oxygen-vacancy–fluorine complex near the interface of an amorphous Al₂O₃ film on amorphous In₃GaZn₂O₈, 0.6 Å into the a-In₃GaZn₂O₈ from interface 2 by r2SCAN (remark: one site in one model; a lower structure may be missing; not checked against measurements) → F binding energy relative to interstitial F 5.9 Å into a-In₃GaZn₂O₈, positive if bound, EF at the VBM of a-In₃GaZn₂O₈ 2.45 eV, energy to release F to an interstitial site 5.9 Å into amorphous In₃GaZn₂O₈, Fermi level at mid-gap of amorphous In₃GaZn₂O₈ 2.45 eV, Eb(F) referenced to F interstitial 5.9 Å inside a-In₃GaZn₂O₈, bound > 0, EF = EC of a-In₃GaZn₂O₈ 2.45 eV